## amorphous form of InGaZnO₄, Zn atom (bonded to 5 O at 2.01 to 2.23 Å), defect-free, quenched sample 5
LAK on r²SCAN geometries results
remark: such values missed their lab check; a learned potential made the glass
quadrupole coupling C_Q of ⁶⁷Zn: 18.3 MHz